First-principles data

With transition-state theory on r2SCAN+rVV10, we obtain for the reaction Ru(EtCp)(NC4H4) → Ru(EtCp)* + NC4H4* (Ru(EtCp)(NC4H4) = (ethylcyclopentadienyl)(pyrrolyl)ruthenium) at a full inhibitor layer of acetic acid (bound by AcOH → C2H3O2* + ½ H2; 5.6 per nm²) on bare TiN(100) (1.78 nm² cell, gas at 10 Pa) (remark: not checked against measurements; a surface atom is drawn up, over an unknown barrier; from a constrained structure, not a true saddle; its electronic state is in doubt; the inhibitors move aside, over an unknown barrier; with estimated vibrations) a log10 of the first-order pre-exponential factor for reaction of the adsorbed species in s⁻¹ at 250 °C of 12.9 and a log10 of the rate constant from the adsorbed state in s⁻¹ at 250 °C of -44.0.
Calculations on the reaction Ru(tmm)(CO)3 → Ru(tmm)(CO)2* + CO* (Ru(tmm)(CO)3 = tricarbonyl(trimethylenemethane)ruthenium) at a full inhibitor layer of CF3COOH (bound by CF3COOH → C2O2F3* + ½ H2; 6.1 per nm²), less one molecule per cell, on bare Cu(111) (1.48 nm² cell, gas at 10 Pa) with transition-state theory on r2SCAN+rVV10 (remark: not checked against measurements; a surface atom is drawn up, over an unknown barrier; an unconfirmed saddle; the inhibitors move aside, over an unknown barrier; with estimated vibrations) yield a log10 of the first-order pre-exponential factor for reaction of the adsorbed species in s⁻¹ at 250 °C of 12.6 and a log10 of the rate constant from the adsorbed state in s⁻¹ at 250 °C of -8.7.
With transition-state theory on r2SCAN+rVV10, we obtain for the reaction Al(iBu)3 → Al(iBu)2* + iBu* (Al(iBu)3 = triisobutylaluminium) at a full inhibitor layer of butanethiol (bound by BuSH → C4H9S* + ½ H2; 5.7 per nm²), less one molecule per cell, on Ru(0001) (clean surface) (1.57 nm² supercell, gas pressure 10 Pa) (remark: not checked against measurements; from a constrained structure, not a true saddle; with estimated vibrations) a log10 of the first-order pre-exponential factor for reaction of the adsorbed species in s⁻¹ at 250 °C of 13.0 and a log10 of the rate constant from the adsorbed state in s⁻¹ at 250 °C of -23.6.
With transition-state theory on r2SCAN+rVV10, we obtain for the reaction O-H* + Hf(OtBu)4 → O-Hf(OtBu)3* + tBuOH (Hf(OtBu)4 = tetrakis(tert-butoxo)hafnium) at a full inhibitor layer of (dimethylamino)trimethylsilane (bound by SiMe3(NMe2) + H* → SiC3H9* + C2H7N; 2.5 per nm²) on amorphous HfO2 with 6.7 OH/nm² (1.19 nm² supercell, gas pressure 10 Pa) (remark: not checked against measurements; a surface atom is drawn up, over an unknown barrier; an unconfirmed saddle; crowded by its periodic images; one patch of a glass that a learned potential made; the top may be a constrained point on the way into the layer; with estimated vibrations) a log10 of the first-order pre-exponential factor for reaction of the adsorbed species in s⁻¹ at 250 °C of 10.4 and a log10 of the rate constant from the adsorbed state in s⁻¹ at 250 °C of -2.9.